Computed values

CsCrSO6 in P312, trigonal by r²SCAN => crystallographic density Dx 3.966 g/cm³, nearest-neighbor distance averaged over all atoms 1.839 angstrom, a-axis lattice constant 4.741 angstrom, c-axis lattice parameter 6.732 angstrom, mean distance d_avg of the 6 nearest atoms from the Cr site 1.859 angstrom